Formula	Symmetry	Method	Energy of formation [eV/atom]
monoclinic Ga2InN2Sb	Cm, monoclinic	PET-OMat-S (machine-learned potential)	0.01
trigonal ZrV2S3Se3	P3m1, trigonal	r2SCAN+D3(BJ)	-1.19